Computed values

compound, symmetry, case, method, remark, result
RuIr4, I4/m, -, GGA-PBEsol, -, mean atomic volume 13.9 Å³ per atom
MoPt4 (1 1 0) surface, I4/mmm, film 5.8 angstroms in thickness, HSE, -, electronic density of states near the Fermi level (within about 0.2 eV) 0.796 states/eV per atom
thortveitite-type In2Si2O7, -, "cobalt substitutional on indium (Co_In), 1 in every 6 substituted", r²SCAN+rVV10, -, substitutional energy 2.66 eV
Y2Ni6Al3Tl, C2/m, -, r²SCAN, -, density 7.311 g/cm3; ⟨dNN⟩ 2.514 Å; unit cell dimension a 9.923 Å; lattice constant b 8.161 Å; c-axis lattice parameter 5.298 Å; conventional-cell β 120.3 degrees
tetragonal InTe, I4/mcm, "palladium substitutional on indium (Pd_In) (4-fold site), 1 in every 16 substituted", PBEsol+DMFT, -, largest lasting magnetic moment of any d shell in the paramagnetic regime 0.062 μ_B; largest equal-time local magnetic moment of any d shell 0.499 μ_B
La2Cu6P3 (10-10) surface, P-62m, film 12.4 angstroms in thickness, HSE, doubtful, electronic density of states near the Fermi level (within about 0.2 eV) 0.294 states/eV per atom
HfTa5Mo6, Immm, "(001) surface, 6.8 Å film", HSEsol, -, work function 4.92 eV
Ga3PSb2, P3m1, "Ge substituting for Ga (next to 1 P and 3 Sb), 8.33% Ge", GGA-PBEsol, -, unit cell dimension a 4.194 Å; c-axis lattice parameter 10.20 Å; average of the 4 shortest interatomic distances from the doping site 2.575 Å; relative change in volume per atom 0.908 %
LiAgGa2Se4, I-4, "tellurium substitutional on selenium (Te_Se), 1 in every 20 substituted", r²SCAN, -, unit cell dimension a 5.970 Å; c-axis lattice parameter 10.95 Å; average of the 4 shortest interatomic distances from the doping site 2.667 Å; relative change in volume per atom 1.204 %
Mn3Co (1 1 0) surface, Fm-3m, film 4.0 angstroms in thickness, r²SCAN, -, net magnetization 3.58 μ_B/atom
TmPd2Si2, I4/mmm, -, MACE-MPA-0 (machine-learned potential), -, E_form -0.93 eV/atom
Mo5Cr4, I4/mmm, -, GGA-PBEsol, -, bulk modulus K 273 GPa
CuGe (11-20) surface, P63/mmc, film 11.3 angstroms in thickness, GGA-PBEsol, -, work function 4.69 eV
LiCaAs, -, "slab model of the (001) surface, roughly 8 Å in thickness, outermost Ca sites occupied by Ba", HSE, -, E_vac − E_CBM 1.13 eV
CuGaGe, F-43m, -, r²SCAN, -, E_form 0.03 eV/atom
InGaSe3, C2/m, "aluminum substitutional on gallium (Al_Ga), 1 in every 6 substituted", r²SCAN+D3(BJ), -, unit cell dimension a 13.23 Å; lattice constant b 3.845 Å; c-axis lattice parameter 10.48 Å; average of the 4 shortest interatomic distances from the doping site 2.399 Å; relative change in volume per atom 0.038 %
Sr2PbSnO6 (0 1 0) surface, P21/c, film 8.8 angstroms in thickness, HISS, doubtful: it includes the strain energy of another functional's geometry, E_surf 1.19 J/m2
Ti2Mo2N3, I4/mmm, -, r²SCAN, -, unit cell dimension a 4.230 Å; c-axis lattice parameter 8.358 Å
GeSb4STe6, P-3m1, "bismuth substitutional on antimony (Bi_Sb) (next to 6 Te), 1 in every 12 substituted", r²SCANh, doubtful, theoretical largest energy gap near the Fermi level 0.519 eV; theoretical E_LUMO − E_HOMO 0.519 eV
Sr10Si10O, C2/m, "neutral interstitial nitrogen (N_i), 42-atom supercell", vdW-DF3-opt2, -, electronic density of states near the Fermi level (within about 0.4 eV) 0.279 states/eV per atom
HfCoSi, P4/nmm, "nickel substitutional on cobalt (Ni_Co), 1 in every 8 substituted", LDA, -, electronic density of states near the Fermi level (within about 0.4 eV) 0.700 states/eV per atom
Sb2SSeI2, Pm, -, HSE06+D3(BJ), -, "theoretical direct gap Eg,dir 1.823 eV; directional harmonic mean hole mass ⟨1/mh*⟩⁻¹ 1.298 mₑ"
TiTaIr2, P4/mmm, -, r²SCAN, -, unit cell dimension a 2.915 Å; c-axis lattice parameter 7.214 Å; density 16.62 g/cm3; ⟨dNN⟩ 2.686 Å; shortest interatomic distance 2.631 Å
Hf2IrAl3, R-3m, "neutral hafnium antisite on the aluminum site (Hf_Al), 24-atom supercell, referenced to the pure elements", optB88-vdW, doubtful: it includes the strain energy of another functional's geometry, ΔEf 1.32 eV